Simulation summary

With DFT-LDA, we obtain for Cu2HgSiTe4 (Ama2) a G_H of 23.32 GPa, an E_Hill of 61.85 GPa, a maximum phonon frequency at Γ (simulation cell) of 346.9 1/cm, an energy difference ΔE with respect to the I-42m ordered configuration of 26.63 meV atom⁻¹, a Poisson's ratio (Voigt–Reuss–Hill average) of 0.326 and a longitudinal wave speed c_L in a polycrystal of 3.692 km s⁻¹.
With DFT (PBEsol), we obtain for HfZr3TiN5 (Cm) a near-Fermi-level density of states (DOS, window half-width ≈ 0.2 eV) of 0.360 states/eV per atom.
With DFT (PBEsol), we obtain for NaLiS2 (P3m1) (-0.75% biaxial strain in the (0001) plane) a length of lattice vector a of 4.193 Å, a lattice constant c of 9.858 Å, a ρ of 2.081 g/cm3, an average nearest-neighbor distance of 2.440 Å, a minimum distance from Li to its nearest neighbors of 2.632 Å and a longest Li bond length in the first coordination shell of 2.735 Å.
With PET-MAD-S 1.6 (machine-learned potential), we obtain for Ti2C (dititanium carbide) (Fd-3m) (-0.8% biaxial strain in the (110) plane) an average volume per atom of 13 Å^3/atom.
Calculations on In2NP (R3m) with PET-OMat-S (machine-learned potential) yield an average volume per atom of 21 Å^3/atom.
Calculations on NbIrCoNi (Pmmm) with DFT (PBE) yield a near-Fermi-level density of states (DOS, window half-width ≈ 0.2 eV) of 0.597 states/eV per atom, an average v_F of 2.979 10⁵ m/s, a spin polarisation near the Fermi level of -49.82 % and a highest spin moment of any atom of 0.616 μ_B.
Calculations on TiSi2O6 (C2) with DFT (PBE) yield a harmonic average of the effective mass of holes over crystal directions of 2.637 m_e.
With SCAN, we obtain for ZrN (zirconium(III) nitride) (P-6m2) (remark: doubtful) an average v_F of 3.230 10⁵ m/s.
With DFT-LDA, we obtain for Cs2AgSbBr6 double perovskite (Fm-3m) (-3% biaxial strain in the (001) plane) a calculated band gap of 0.3 eV. When unstrained Cs2AgSbBr6 (double perovskite, Fm-3m) is measured, the band gap is 1.64 eV (indirect).
With SevenNet-0 (machine-learned potential), we obtain for Sr2CrTiO6 (Fm-3m) a C11 of -373.3 GPa, a C12 of 397.4 GPa and a C44 of 77.44 GPa.
Calculations on t-zirconium(IV) oxide (+0.75% biaxial strain in the (110) plane) with GW (G0W0 from PBE) yield a calculated band gap of 5.5 eV. In the lab, unstrained ZrO2 (tetragonal, P42/nmc) shows a band gap of 5.8 eV.
Calculations on Be4Se3S (P-43m) with DFT (PBE) yield an ε_s of 8.